| Compound | Symmetry | Functional | Result |
|---|---|---|---|
| CaTl3 | Pm-3m | GGA-PBEsol | N(E) within ~0.2 eV of E_F 0.548 states/eV per atom; mean Fermi speed 8.945 10⁵ m/s; G_VRH 15.76 GPa; VRH-averaged elastic modulus E 41.69 GPa; elastic modulus C11 52.91 GPa; elastic modulus C12 32.25 GPa |
| MoWC2 | P-3m1, trigonal | DFT-LDA | N(E) within ~0.2 eV of E_F 0.326 states/eV per atom; mean Fermi speed 3.641 10⁵ m/s |